Calculated properties

amorphous HfO2 with 6.7 OH per nm², then modified (OH replaced by Cl: 3.3 per nm²), recoil ejection of HfCl from the surface, kick along the outward normal to the group HfCl as a whole with ligands that it shared with its neighbours, which has 5 Hf-O, 1 Hf-Cl and 1 Cl-Hf bonds to the surface and whose Hf lies 3.39 Å below the highest atom, 1.19 nm² cell at 0 K, one trajectory after a recoil of 14.33 eV
functional: r2SCAN molecular dynamics
remark: may be off, as the trajectory didn't conserve energy well; a learned potential made the glass
off-normal angle of the HfCl2(OH)2 trajectory as it gets clear of the surface: 38 deg
lateral kinetic energy of HfCl2(OH)2 as it clears the surface: 0.33 eV
kinetic energy of the HfCl2(OH)2 group about its centre of mass as it comes free: 2.51 eV
substrate kinetic energy as HfCl2(OH)2 escapes from the surface: 2.48 eV
displacement of the most displaced slab atom as the departing HfCl2(OH)2 clears the surface: 1.35 Å